Computed values

r2SCAN meta-GGA predicts that Nb2Mo2Fe3 [P6/mmm] has an enthalpy of formation of 0.0 eV atom⁻¹.
r2SCAN meta-GGA predicts that La2Al3I12Br3 [R32, No. 155] has an enthalpy of formation of -1.3 eV atom⁻¹.
r2SCAN meta-GGA predicts that Li2Be3GeN4 [C2/m] has a ρ of 3.25 g/cm3 and an E_coh per atom of 4.66 eV atom⁻¹.
DFT (PBE) predicts that LiBeN [P2_1/c, No. 14] has a shear modulus of 65 GPa and an E-modulus of 158 GPa.